First-principles data

- gaseous Cu(dmap), name: (1-dimethylamino-2-propoxo)copper: G0W0@ωB97X-D3(BJ)//ωB97X-D3(BJ) (remark: not checked against measurements) binding energy of occupied level 1 (counted from the highest, with levels of like energy grouped) 7.3 eV, binding energy of occupied level 2 (counted from the highest, with levels of like energy grouped) 7.7 eV, binding energy of occupied level 3 (counted from the highest, with levels of like energy grouped) 8.7 eV, binding energy of occupied level 4 (counted from the highest, with levels of like energy grouped) 8.9 eV, binding energy of occupied level 5 (counted from the highest, with levels of like energy grouped) 9.2 eV, binding energy of occupied level 6 (counted from the highest, with levels of like energy grouped) 9.6 eV
- shorted metal-ferroelectric-metal structure of Pca2_1 Hf₀.₅Zr₀.₅O₂(001) with O-terminated IrO₂(100) as top and bottom electrodes, 8 cation planes thick, ordered alloy, rutile IrO2 strained to fit the film, abrupt single-domain model, polarization counted from cubic fluorite, with 1/2 N added for each outermost cation at its top interface, polarized away from the top interface, at the interface that the polarization points away from: r²SCAN+rVV10 (remark: not checked against measurements; an electrode reconstructed; the film reconstructed here) areal density of contacts from the film's Hf to the electrode's O 1.3 per nm², shortest length of contacts from the film's Hf to the electrode's O 2.12 Å, mean length of contacts from the film's Hf to the electrode's O 2.12 Å, areal density of contacts from the film's Zr to the electrode's Ir 5.0 per nm², shortest length of contacts from the film's Zr to the electrode's Ir 3.01 Å, mean length of contacts from the film's Zr to the electrode's Ir 3.39 Å
- Si, complex of C in an interstitial position and Zn at a substitutional site (Cᵢ–Zn_Si), net spin 0 μB at charge 0 and 1 μB at charge -1, in a metastable form at charge 0: HSE06 (remark: the same atoms are lower as another defect) transition level above valence band (0/-1) 0.56 eV, transition level below conduction band (0/-1) 0.58 eV
- γ-InSe (R3m) with Si on 3.12% of the In sites (5.3×10²⁰ cm⁻³), bulk layered crystal, periodic array of neutral dopants, site beside 3 Se and 1 In (in its layer's upper half, along z), at the undoped r2SCAN+rVV10 lattice, site symmetry 3m, no spin-orbit coupling: HSE06 on r²SCAN+rVV10 geometries (remark: not checked against measurements; another form is close in energy, and other methods may prefer it) band velocity relative to the undoped band's (corrected for the array's band folding, at the Fermi surface) 0.94, spectral weight kept by the unfolded band (at the Fermi surface) 94 %, share of the band on Si (at the Fermi surface) 2.3 %, share of the band on the replaced atom before doping (at the Fermi surface) 1.3 %
- an O vacancy with 2 N in place of 2 O beside it near the interface of amorphous SiO2 on amorphous InGaZnO4, 1.3 Å into the amorphous InGaZnO4 from interface 1: HSE06 (remark: one site in one model; a lower structure may be missing; the defect moves or rebonds away from this site; an unsure charge correction; not checked against measurements) passivation reaction energy (negative if exothermic) exchanging atoms with N2 molecules and O2 molecules (Fermi level at mid-gap of amorphous InGaZnO4) 7.22 eV
- the reaction Mo(acac)* + O* → Mo* + CH3C(O)2CHC(CH3)O* on Mo(111), acac: acetylacetonate: harmonic transition-state theory on r²SCAN+rVV10//rev-vdW-DF2 (remark: the same calculation in rev-vdW-DF2 missed its lab check on barriers; the saddle is only one stage's, and another may be higher; DFT didn't follow the whole path) log10 of the forward rate constant in s⁻¹ (200 °C, per site at unit coverages) -6.8, log10 of the forward rate constant in s⁻¹ (300 °C, per site at unit coverages) -3.4, log10 of the forward rate constant in s⁻¹ (400 °C, per site at unit coverages) -1.1, log10 of the backward rate constant in s⁻¹ (300 °C, per site at unit coverages) 3.3
- Al₂O₃/GaAs(001) stack (As-terminated substrate), As atom (bonded to 1 Al at 2.33 Å and 2 Ga at 2.38 to 2.41 Å; 3.8 Å from the defect's centre; 1.1 Å into the GaAs from the interface) at an As dangling bond (backed by two Ga) (charge -1; 0.5 Å into the GaAs from the interface) in a stack: PBEsol ΔSCF on HSE06 geometries (remark: atoms' shifts narrowly missed their lab check; one small model of the interface) core-level As 3d binding-energy shift (relative to the same atom without the defect) -0.25 eV, initial-state part of the As 3d shift (relative to the same atom without the defect) -0.26 eV, final-state (screening) part of the As 3d shift (relative to the same atom without the defect) 0.01 eV
- TaSi2 (P6222), K migration by the vacancy mechanism, on Si's site, paired with a vacancy of Si, rich limits set by the pure elements or spontaneous vacancies, ignoring other compounds: PBEsol on r²SCAN geometries (remark: the same calculation in r2SCAN missed its lab check; diffusion in real samples may be far faster) activation energy of diffusion with equilibrium vacancies (Ta-rich) 2.04 eV, activation energy of diffusion with equilibrium vacancies (Si-rich) 2.91 eV
- CdTe, Ta incorporated on the Cd sublattice (Ta_Cd), net spin 0 μB at charge +3 and 1 μB at charge +2: r²SCAN + one-dimensional multiphonon theory with HSE06 coupling (remark: other routes probably dominate; such values missed their lab check badly, and real capture can be far faster) direct multiphonon capture cross-section at 300 K (hole capture at charge +2) 8.8e-24 cm²
- beta-Si3N4 (P63/m), Ta on Si's site, charge -1, atom: N with 2 Si at 1.66 to 1.69 Å and 1 Ta at 1.95 Å, 1.9 Å from the defect: r²SCAN (remark: the ground state's spin is unsure) Bader charge of N (ground state) -2.13 e, change in the Bader charge of N (from the perfect crystal) 0.18 e
- reaction Rh(EtCp)(chd)* → Rh(EtCp)* + chd* on Rh(111) precovered with 10.2 H per nm², 1.57 nm² cell, chd: 1,3-cyclohexadiene: harmonic transition-state theory on RPBE//rev-vdW-DF2 (remark: DFT didn't follow the whole path; may be too fast, as any rise to the separated fragments isn't counted; the reactant is unbound in this method, so this means little) log10 of the forward rate constant in s⁻¹ (200 °C) -27.3, log10 of the forward rate constant in s⁻¹ (300 °C) -20.8, log10 of the forward rate constant in s⁻¹ (400 °C) -16.1
- pre-reactive complex in the gas-phase insertion reaction of InCl₃ with GeH₂ to give In(GeH₂Cl)Cl₂, singlet: PBE0-D3(BJ)//ωB97X-D3(BJ) (remark: not checked against measurements) enthalpy at 298 K relative to the separated reactants -129.7 kJ/mol
- ZrF₄ (β polymorph), (1̄11) surface, reaction Zr(NMe2)3* + F* → Zr vacancy + ZrF(NMe2)3(g) at a top Zr atom (originally bonded to 6 F), 1.80 nm² cell: rev-vdW-DF2//r²SCAN+rVV10 (remark: not checked against measurements; a state may be metastable) desorption energy of the etch product 2.14 eV
- aqueous Si–Ge oxidation reaction between H₂O₂ and the SiH₂(GeH₃)–GeH₃ molecular cluster model of SiGe, 1 further explicit water, etchant at 1 mol/L, one-step oxidation: LC-ωPBE-D3(BJ)/SMD//B3LYP-D4 (remark: this method missed its lab check; the change with temperature is unreliable; ωB97M-V's barriers for Ge and SiGe are far above those from measured etch rates) log10 of the Eyring rate per bond in s⁻¹ (80 °C, 1 mol/L of etchant) -10.6
- GaAs, complex of a Ga vacancy and N incorporated on the As sublattice (V_Ga–N_As), in its lowest form at each charge: DD-r²SCAN lowest principal value of the elastic dipole (positive if it expands the crystal) (charge -3, Fermi level at the valence band top) -17.1 eV, middle principal value of the elastic dipole (positive if it expands the crystal) (charge -3, Fermi level at the valence band top) -17.1 eV, highest principal value of the elastic dipole (positive if it expands the crystal) (charge -3, Fermi level at the valence band top) -9.3 eV
- ZnO, Te incorporated on the O sublattice (Te_O), in its lowest form at each charge: HSE06 (remark: not checked against measurements) relaxation volume (charge +1, Fermi level at the valence band top) 22.5 Å³, relaxation volume (charge +1, Fermi level at the conduction band bottom) 25.1 Å³, slope of the formation energy with tensile biaxial strain in the (001) plane (charge +1, Fermi level at the valence band top) -292 meV/%, slope of the formation energy with tensile strain under uniaxial stress along [100] (charge +1, Fermi level at the valence band top) -82 meV/%